Task: estimate the r²SCAN+rVV10 shifted to the HSE06 gap result for C13H13NO3S (P21).
Answer: onset of direct absorption at 1 per μm 4.62 eV, calculated onset above band gap 0.02 eV, onset of direct absorption at 10 per μm 4.74 eV, direct absorption at 589 nm 0.00 per μm and efficiency of an ideal solar cell 0.5 μm thick by direct absorption 0.0 %